Compound & Space group & System & Theory & Remark & Result \\
\hline
inward diffusion of N at the Pt(111) surface & - & the most weakly bound atom of an adsorbed layer of 10.6 N atoms/nm² (5 per cell), with the others left on the surface, from its most stable site up to 2.15 Å deep to that 2.15 to 4.3 Å deep & r2SCAN+rVV10 + harmonic transition-state theory on rescaled rev-vdW-DF2 geometries and vibrations & not checked against measurements & log10 k (k in s⁻¹) at 200 °C 0.4; log10 k (k in s⁻¹) at 300 °C 2.6; log10 k (k in s⁻¹) at 400 °C 4.2 \\
Ni & Fm-3m & step along [010] on the (100) surface, unreconstructed, one layer high & RPBE on rescaled PBEsol geometries & not checked against measurements; not resolved from the numerical error & step interaction parameter A (E_int/L = A/w² for step length L and terrace width w) -12 meV Å \\
reaction Co(EtCp)2* → Co(EtCp)* + (EtCp)* on Si-terminated CoSi2(111) precovered with 5.4 Cl per nm² & - & in-plane cell area 1.49 nm² & rev-vdW-DF2 & this method missed its lab check on clean surfaces' barriers; the saddle has no imaginary mode on a rigid slab; any barrier to entering the layer is left out; DFT didn't follow the whole path; the saddle is mainly another motion than the bond's breaking & ETS relative to the gas-phase reactant -0.16 eV \\
HZO & Pc & defect pair of tungsten incorporated on the hafnium sublattice and an oxygen-site vacancy, polar orthorhombic phase, Hf and Zr in alternate (001) planes, charge 0, spin 1, on the O site with 2 Hf and 2 Zr at a mean 2.19 Å, about C1 symmetry, nucleus: Zr with 6 O at 2.04 to 2.36 Å, 3.3 Å from the atom with the most spin & DD-PBE0 on HSE06 geometries & - & Voronoi spin population of the atom -0.006 electrons \\
α-quartz silica & - & defect pair of carbon incorporated on the oxygen sublattice and a sodium interstitial, charge 0, spin 1/2, about C1 symmetry, nucleus: Si with 3 O at 1.60 to 1.65 Å and 1 C at 1.85 Å, part of the defect, 1.85 Å from the atom with the most spin & r2SCAN on HSE06 geometries & the isotropic part lacks core polarization & ²⁹Si isotropic hyperfine coupling constant 43.9 MHz; anisotropic ²⁹Si hyperfine constant b (A∥ = a + 2b) -1.29 MHz \\
the reaction CCCHCHCO* → CHCHCC* + CO* on Rh(100) & - & - & harmonic transition-state theory on optB88-vdW//rev-vdW-DF2 & the same calculation in rev-vdW-DF2 missed its lab check on barriers & log10(k1/s⁻¹), forward step, T = 200 °C 8.1; log10(k1/s⁻¹), forward step, T = 300 °C 9.2; log10(k1/s⁻¹), forward step, T = 400 °C 9.9; common logarithm of the rate constant of the back reaction in s⁻¹ per site, at 300 °C and unit coverages 3.0 \\
gallium arsenide & - & defect pair of magnesium incorporated on the gallium sublattice and a hydrogen interstitial, charge -1, spin 1/2, about Cs symmetry, nucleus: Ga with 4 As at 2.44 to 2.46 Å, 7.95 Å from the atom with the most spin & DD-PBE0 on HSE06 geometries & this charge is never the stable one; not fully relaxed; the isotropic part lacks core polarization & ⁶⁹Ga isotropic hyperfine coupling 188 MHz; anisotropic part (A∥ − a_iso)/2 of the ⁶⁹Ga hyperfine interaction 5.28 MHz \\
clean hexagonal La2O3(0001) & - & Br atom (bonded to 2 La of the surface; accepting an H bond from O) of reacted HBr (split into Br (on La) and H (on O)), surface coverage 0.83 nm⁻² & r2SCAN ΔSCF on r2SCAN+rVV10 geometries & not checked against measurements; other products may be lower & initial-state contribution to the Br 3d5/2 core-level shift relative to Br bonded to H in gas-phase HBr -2.20 eV \\
amorphous In-Zn oxide (In:Zn = 1:1) & - & O atom (bonded to 4 In; 2.97 Å from the defect) at interstitial H (charge -1; as a hydroxyl; nearest metals Zn at 2.3 Å, Zn at 2.5 Å, In at 2.8 Å, Zn at 3.3 Å and In at 3.3 Å) & HSE06 on r2SCAN geometries & such values missed their lab check; a learned potential made the glass; it may ionize in a larger cell; metals trap two of the electrons, and in HSE06 such forms are almost never as stable as charge +1 & ¹⁷O quadrupolar coupling constant C_Q -3.32 MHz \\
amorphous indium gallium oxide with an atomic In:Ga ratio of 1:1 & - & O atom (bonded to 1 In and 2 Ga; 2.72 Å from the defect) at an O vacancy holding two H (charge 0; as two H on metals; the missing O was bonded to 2 In and 1 Ga; nearest metals Ga at 1.7 Å, In at 2.2 Å, In at 2.2 Å, In at 3.6 Å and Ga at 3.7 Å) & HSE06 on r2SCAN geometries & such values missed their lab check; a learned potential made the glass & ¹⁷O quadrupolar coupling constant C_Q 5.00 MHz \\
unsupported 6-cation-layer Hf0.5Zr0.5O2 (-111) slab cleaved from the monoclinic P21/c phase & - & Hf and Zr in alternate planes, with 2 H2O taken up on each face, doped with 2 Y for Hf and 1 O vacancy per 44 Å² cell, dopants in the middle layers & PBEsol on r2SCAN+rVV10 geometries & not checked against measurements & doping reaction energy (reactant: bixbyite Y2O3, by-product: monoclinic HfO2) 0.659 eV per Y \\
β-silicon nitride & - & zinc interstitial, isotropic average, with 1e20 neutral defects per cm³ & r2SCAN + T-matrix and Boltzmann transport & this method missed its lab check; this method makes the pure crystal's conductivity far too high; a defect's relative effect may be much too large; rough, as an atom is too loosely held to be harmonic & relative reduction in κph (300 K) 43 % \\
monoclinic zirconia & - & ruthenium incorporated on the zirconium sublattice, charge 0, spin 1, about C1 symmetry, nucleus: Zr with 7 O at 2.06 to 2.30 Å, 3.34 Å from the atom with the most spin & r2SCAN on HSE06 geometries & hardly checked against measurements for such a metal; the isotropic part is numerically unsure by about 3 MHz; the isotropic part lacks core polarization; in a test radical the isotropic part was over 25% off the all-electron value & isotropic component of the ⁹¹Zr hyperfine tensor -7.00 MHz \\
SiO2/Al0.25Ga0.75N (polar faces) & - & N atom (bonded to 1 Al at 1.79 Å and 3 Ga at 1.88 to 2.24 Å; 2.2 Å from the defect's centre; 1.5 Å into the Al0.25Ga0.75N from the interface at the metal face (0001) of Al0.25Ga0.75N) at a Ga dangling bond (backed by three N) (charge -1; 0.2 Å into the Al0.25Ga0.75N from the interface at the metal face (0001) of Al0.25Ga0.75N) in a stack & r2SCAN ΔSCF on HSE06 geometries & atoms' shifts narrowly missed their lab check; one small model of the interface & EB(N 1s, with defect) − EB(N 1s, same atom without defect) -1.23 eV \\
amorphous Ga-Zn oxide (Ga:Zn = 2:1) & - & Ga atom (bonded to 5 O; 2.73 Å from the defect) at interstitial H (charge -1; as a hydroxyl; nearest metals Zn at 2.2 Å, Zn at 2.5 Å, Ga at 2.5 Å, Ga at 2.7 Å and Ga at 2.7 Å) & r²SCAN & not checked against measurements; a learned potential made the glass; the structure isn't a minimum in HSE06; metals trap two of the electrons; includes a lasting rearrangement of the glass; without the cell's charged background, about 0.2 eV higher per unit of positive charge; with the core hole its sign may differ & initial-state Ga 1s core-level shift (CLS) from the mean Ga binding energy in the defect-free film -0.22 eV; initial-state Ga 1s core-level binding energy shift relative to the same atom in the defect-free structure -0.14 eV \\
amorphous mixed oxide of indium, gallium and zinc in the atomic proportions 1:2:1 & - & H atom (of a hydroxyl; nearest O at 0.964 and 1.92 Å; its O has Ga at 2.09 Å (which has 5 O), In at 2.13 Å (6 O), In at 2.48 Å (5 O)) at interstitial H (charge -1; as a hydroxyl; nearest metals Ga at 2.3 Å, Ga at 2.4 Å, In at 2.5 Å, Ga at 2.6 Å and In at 2.9 Å) & LAK on r2SCAN geometries & such values missed their lab check, which had only other elements; a learned potential made the glass; metals trap two of the electrons, and in HSE06 such forms are almost never as stable as charge +1; includes a lasting rearrangement of the glass & NQCC C_Q for ²H 0.297 MHz; quadrupole asymmetry parameter η 0.04 \\
magnesium oxide & - & titanium incorporated on the magnesium sublattice, q = +1, 1 unpaired spin & r²SCAN & - & smallest eigenvalue of the on-site force-constant matrix of Ti 20.0 eV/Å²; intermediate principal on-site spring constant k_mid of titanium 22.1 eV/Å²; on-site force constant of Ti along the stiffest direction 22.1 eV/Å² \\
cleavage of adsorbed Si2H6 to adsorbed SiH3SiH2 plus adsorbed H on Ni/Si-terminated NiSi(111) precovered to 1.9 dmap per nm² & - & 1.54 nm² cell, dmap: 1-dimethylamino-2-propoxide & optB88-vdW//rev-vdW-DF2 & the same calculation in rev-vdW-DF2 missed its lab check on clean surfaces' barriers; an adsorbed state may be short-lived; the layer has a lower arrangement that the search missed; the surface itself rearranges & barrier height from the adsorbed reactant to the transition state 0.06 eV \\
reaction of [SiF3(SiH2BH3)]⁻ with HF in water to give [SiH3(BH3)]⁻ and SiF4 & - & 1 molar in pure water, molecules treated as undissociated, explicit solvent omitted & DLPNO-CCSD(T)/CBS//B3LYP-D4 plus ωB97M-V/SMD solvation & checked against only a few measurements; the continuum hydrates HF too weakly; continuum solvation is poor at so high a charge & change in Gibbs energy on reaction at 25 °C -110.7 kJ mol⁻¹ \\
reaction Al(C2H5)2(EtCp)* → Al(C2H5)2* + (EtCp)* on Al/Co-terminated CoAl(110) & - & - & r2SCAN+rVV10//rev-vdW-DF2 & the same calculation in rev-vdW-DF2 missed its lab check; an adsorbate's ring lies on the surface, and has nearly left its metal; the energy of spin polarization is rev-vdW-DF2's; the slab's lower magnetic state isn't used & barrier height from the adsorbed reactant to the transition state 0.69 eV \\
aqueous cleavage of the Si-O bond of Si(OH)2F-OH by two HF & - & associative route in 1 M pre-associated etchant with 3 extra explicit solvent waters & ωB97M-V/C-PCM//B3LYP-D4 & this method missed its lab check & Gibbs free energy of the reactant complex relative to the separated reactants at 25 °C 21.4 kJ mol⁻¹; relative Gibbs free energy of TS1 (Si-F bond forming and 4 H transfers, 25 °C, separated reactants set to zero) 53.1 kJ mol⁻¹; Gibbs free energy of the intermediate (adduct) relative to the separated reactants at 25 °C 16.6 kJ mol⁻¹; Gibbs free energy of TS2 (Si–O bond cleavage) relative to the separated reactants at 25 °C 25.5 kJ mol⁻¹; Gibbs free energy of the product complex relative to the separated reactants at 25 °C -2.4 kJ mol⁻¹ \\
product complex formed when MoF5 exchanges ligands with Al(N(CH3)2)3 in the gas phase, giving Mo(N(CH3)2)F4 and Al(N(CH3)2)2F & - & in the doublet electronic state & ωB97M-V//ωB97X-D3(BJ) & not checked against measurements & enthalpy minus the summed enthalpies of the isolated reactants, all at 298 K -329.5 kJ mol⁻¹ \\
hafnon (hafnium silicate) & - & defect pair of boron incorporated on the silicon sublattice and fluorine incorporated on the oxygen sublattice, charge -1, spin 1/2, about Cs symmetry, nucleus: Si with 4 O at 1.65 to 1.70 Å, 2.55 Å from the atom with the most spin & r2SCAN on HSE06 geometries & this charge is never the stable one; the isotropic part lacks core polarization & ²⁹Si isotropic hyperfine coupling constant -126 MHz; anisotropic ²⁹Si hyperfine constant b (A∥ = a + 2b) -15.8 MHz \\
ScAl7N8 & Cm & interstitial K, an ordered alloy & DD-RSH-CAM & the guest may have taken a host atom's site; this charge state isn't settled & nearest-neighbor K-N distance (charge state -3) 2.33 Å \\
first transition state in the aqueous cleavage of the Si-C bond of Si(OH)2F-CH2SiH3 (a cluster model of SiC or SiCO) by water (helped by ethylenediamine) & - & 3 further explicit waters, etchant at 1 mol/L, associative path; at this point: Si-O forms and 2 H transfers & B3LYP-D4/C-PCM & - & Si–C distance to the leaving group 1.871 Å; absolute value of the imaginary frequency 32 cm-1; forming Si–O bond distance 2.042 Å; angle of the bond being formed to the leaving-group bond 89 deg \\
reaction Mo(CO)6* → Mo(CO)5* + CO* on Mo/Si-terminated tetragonal MoSi2(110) & - & - & RPBE//rev-vdW-DF2 & this method puts whole depositions too far uphill; a pose with a barely broken bond is lower & reaction energy at infinite separation of the adsorbed species -2.19 eV \\
amorphous indium gallium oxide with an atomic In:Ga ratio of 2:1 & - & O atom (neighbours Ga at 1.97 Å (which has 4 O), In at 2.17 Å (5 O), In at 2.22 Å (6 O), In at 2.24 Å (5 O); 2.65 Å from the defect) at an O vacancy (charge 0; the missing O was bonded to 4 In; nearest metals In at 1.8 Å, In at 1.9 Å, In at 2.4 Å, In at 2.5 Å and Ga at 3.5 Å) & r2SCAN with half a core hole & such values missed their lab check; a learned potential made the glass & defect-induced shift of the same atom's O K-edge onset -0.29 eV; O K-edge XANES centroid shift (same atom, with defect minus without) -0.30 eV \\
the aqueous cleavage of the Hf-O bond of Hf(OSiH3)2(OH)-OSiH3 (a cluster model of a silicate of Hf) by F⁻ & - & 3 further explicit waters, etchant at 1 mol/L, a path on which the metal first binds the new group & LC-ωPBE-D3(BJ)/SMD//B3LYP-D4 & this method missed its lab check; includes the metal's uptake of water; the metal may hold too few waters; forms with a further bridge, which can be much lower, were left out & Gibbs free energy of the product complex relative to the separated reactants at 25 °C -45.4 kJ mol⁻¹ \\
a 6-atom Zn cluster on Mo(110), with half a layer of O in threefold hollows (2×1) & - & lowest form found, unreacted with the surface & RPBE & the same calculation in r2SCAN+rVV10 missed its lab check; a larger cell may hold a lower, longer shape; the flat form isn't level & binding energy per atom relative to isolated adatoms (positive = bound) 0.15 eV; energy required to detach a single atom from the cluster onto the bare surface as an isolated adatom 0.14 eV; E/atom above the bulk metal 0.24 eV; energy released per atom on forming the adsorbed cluster from free gas-phase atoms (positive if exothermic) 0.50 eV; fragmentation energy, N → 3 + 3 atoms, both fragments adsorbed -0.12 eV \\
an extra Co atom in amorphous SiOₓ with x = 1.5 & - & charge +1, Fermi level at mid-gap, mean over cells' lowest sites & PBEsol on r2SCAN geometries & not checked against measurements; the glass is a bond-switching model; this method may prefer other sites & solution energy with bulk cobalt as the reference state 2.81 eV; solution energy with a gas-phase Co atom as reference -3.01 eV \\
vacant Si site near the interface between a SiO2 overlayer and Si0.75Ge0.25(110) constrained to the in-plane lattice of Si & - & in Si0.75Ge0.25, 8.7 Å from interface 1, bonded to 4 Si atoms & TASK & one site in one model; a nearby site is lower; a lower state of another sort isn't counted; the same calculation in HSE06 missed its lab check & 0/-1 CTL relative to the Si0.75Ge0.25 VBM 0.38 eV; -1/-2 CTL relative to the Si0.75Ge0.25 VBM 0.42 eV \\
Mo3Al intermetallic & Pm-3n & cobalt incorporated on the molybdenum sublattice & optB86b-vdW on r2SCAN geometries & - & Co site moment, m(Co) 0 Bohr magnetons \\